Simulation summary

* Hf4ZrC5 in I4/m: r²SCAN, with independent particles film's extinction coefficient k at 365 nm 1.76, film's refractive index n at 365 nm 2.59
* VReO4 in Cmmm: DFT-r2SCAN net moment 0.00 μB/atom